DFT results

Calculations on monoclinic ordered In₀.₂Al₀.₈As₀.₄Sb₀.₆ (space group Cm) with r²SCAN+rVV10 yield a CBM effective mass of 0.27 m_e. Calculations on tetragonal Pd₅GeP (space group P4/mmm) with r2SCAN meta-GGA yield a density of states N(E) averaged over approximately E_F ± 0.2 eV of 0.432 states/eV per atom. Calculations on trigonal CaSiSeO₆ (space group P312) with DFT (PBEsol) yield a formation enthalpy of -2.05 eV per atom. With r2SCAN meta-GGA, we obtain for LaRu2Sb2 (space group I4/mmm) (remark: without LO-TO splitting) a top zone-centre optical mode of 248 cm^-1. Calculations on hexagonal ZnLiHf (space group P-6m2) (constrained to the HfCuZn lattice) with HSE03 yield a density of states N(E) averaged over approximately E_F ± 0.2 eV of 0.723 states/eV per atom and a mean Fermi velocity ⟨v_F⟩ of 3.426 10⁵ m/s. Calculations on monoclinic ordered Hg₀.₂₅Zn₀.₇₅S₀.₂₅Se₀.₇₅ (space group Cm) with HSE06 hybrid DFT yield a lowest zone-center optical phonon frequency (negative if imaginary) of 32.94 cm^-1. Calculations on tetragonal ordered Sc₀.₂₅Ga₀.₅Al₀.₂₅N (space group P-4m2) (under biaxial strain of -3% in the (110) plane) with MACE-MPA-0 (machine-learned potential) yield a volume of 11.7 A^3/atom. With HSE06 hybrid DFT, we obtain for K2Pt3Se4 (space group Fmmm) a CBM effective mass of 0.55 m_e. With OFR2, we obtain for orthorhombic Ir₃AlTa (space group Cmcm) a density of states N(E) averaged over approximately E_F ± 0.2 eV of 0.441 states/eV per atom. With WC, we obtain for YV2Ga2 (space group I4/mmm) (at 20 GPa) a density of states N(E) averaged over approximately E_F ± 0.2 eV of 0.912 states/eV per atom. With DFT-LDA, we obtain for MgCd4Se2Te3 (space group R3m) (remark: doubtful: it includes the strain energy of another functional's geometry) a formation enthalpy of -0.48 eV per atom. With SCAN+rVV10, we obtain for orthorhombic VClBr₃ (space group Pmn2₁) a formation enthalpy of -1.21 eV per atom. Calculations on monoclinic Zr₂P₂O (space group C2/m) with r²SCAN+SOC yield a density of states N(E) averaged over approximately E_F ± 0.2 eV of 0.147 states/eV per atom. With PET-OMat-S (machine-learned potential), we obtain for TiRhCu2Al8 (space group P422) (remark: without LO-TO splitting) a top zone-centre optical mode of 340 cm^-1. With r2SCAN meta-GGA, we obtain for orthorhombic ordered Cs₀.₅Rb₀.₅Sr₀.₅Ca₀.₅As (space group Pmm2) an average electronic part of the relative permittivity of 5.366 and a zero-frequency electronic refractive index (directional average) of 2.317. Calculations on monoclinic ordered Cd₀.₂₅Zn₀.₇₅Se₀.₅Te₀.₅ (space group Pm) (under biaxial strain of -2.4% in the (010) plane) with HSE06 hybrid DFT (remark: without LO-TO splitting) yield a top zone-centre optical mode of 219 cm^-1. With MACE-MPA-0 (machine-learned potential), we obtain for trigonal MnLaSbO₆ (space group P312) (under biaxial strain of -2% in the (10-10) plane) (remark: without LO-TO splitting) a top zone-centre optical mode of 677 cm^-1. With HSE06 hybrid DFT, we obtain for Al2GeS (space group I-42d) (-1% biaxial strain in the (110) plane) a volume of 21.7 A^3/atom. With HLE16, we obtain for Li3GaI4 (space group I4/mmm) an average electronic part of the relative permittivity of 3.998 and a zero-frequency electronic refractive index (directional average) of 2.000. With r2SCAN meta-GGA, we obtain for trigonal VNb₂Ta₂N₅ (space group P3m1) a formation enthalpy of -1.30 eV per atom. Calculations on orthorhombic Cu₅Au₃ (space group Cmmm) with r2SCAN meta-GGA yield a volume of 13.8 A^3/atom. Calculations on cubic RhMo₃ (space group Pm-3n) (constrained to the Nb₃Rh lattice) with r2SCAN meta-GGA yield a mean nearest-neighbour (NN) spacing of 2.650 angstrom and a mean Mo-site bond distance (CN = 14) of 2.991 angstrom. With DFT (PBEsol), we obtain for cubic platinum (space group Fm-3m) a total EPC strength λ of 0.529 and an electron mean free path at 300 K of 5.950 nm. In the lab, it shows an electron–phonon coupling constant of 0.6 (empirical, from tunnelling, Tc and specific heat). With PET-OMat-S (machine-learned potential), we obtain for tetragonal Zn₂Ag₄La (space group I4/mmm) a lowest zone-center optical phonon frequency (negative if imaginary) of 47.14 cm^-1. Calculations on monoclinic ordered Mg₀.₅Cd₀.₅Se₀.₇₅Te₀.₂₅ (space group Pm) with r2SCAN meta-GGA yield a hole eff. mass (directional harmonic avg.) of 0.378 m_e. Calculations on tetragonal NiPtSi₂ (space group P4mm) with DFT (PBEsol) yield a formation enthalpy of -0.57 eV per atom. With PET-OMAD-S (machine-learned potential), we obtain for tetragonal ordered Ba₀.₅Sr₀.₅CdSi₀.₇₅Ge₀.₂₅ (space group I4mm) a lowest zone-center optical phonon frequency (negative if imaginary) of 63.27 cm^-1. Calculations on cubic Ta₃HfP₄ (space group Pm-3m) with r2SCAN meta-GGA yield a volume of 16.5 A^3/atom. With r2SCAN meta-GGA, we obtain for Co2Sn3Ge (space group Pn-3m) a density of states N(E) averaged over approximately E_F ± 0.4 eV of 0.598 states/eV per atom, a highest Γ-point phonon frequency of the simulation cell of 227.8 cm^-1 and a formation energy referenced to the Fm-3m phases of CoSn₂ and CoGe₂ of 48.44 meV atom⁻¹. Calculations on PtAg3 (space group Pm-3m) (-1% biaxial strain in the (111) plane) with HSE06 hybrid DFT yield a density of states N(E) averaged over approximately E_F ± 0.2 eV of 0.253 states/eV per atom, a mean Fermi velocity ⟨v_F⟩ of 10.85 10⁵ m/s, a total energy per atom referenced to zero strain of 2.087 meV atom⁻¹ and a mean in-plane stress (negative in compression) of -2.184 GPa. Calculations on tetragonal InSrRb₂ (space group P4/mmm) with mBEEF (remark: doubtful) yield a density of states N(E) averaged over approximately E_F ± 0.2 eV of 1.231 states/eV per atom and a mean Fermi velocity ⟨v_F⟩ of 2.648 10⁵ m/s. With PET-OMat-S (machine-learned potential), we obtain for trigonal ordered Ga₀.₇₅Al₀.₂₅As₀.₅Sb₀.₅ (space group P3m1) (remark: without LO-TO splitting) a top zone-centre optical mode of 336 cm^-1.